compound; symmetry; system; method; remark; result
H2CdF4; C2/m; on the lattice of H2HgF4; rev-vdW-DF2; -; "nearest-neighbor distance averaged over all atoms 1.287 Å; mean distance between the cadmium site and the 2 closest atoms 2.128 Å"
PbHfSiO5; C2/c; -; hybrid DFT (HSE06); -; theoretical energy band gap 4.69 eV
Rb2AgHoF6; P4/mcc; -; mBEEF; doubtful: it includes the strain energy of another functional's geometry; formation energy from the elements -3.15 eV per atom
CaYLi2Ga2; P-3m1; -; DFT (r2SCAN); -; average volume per atom 22.5 Å³/atom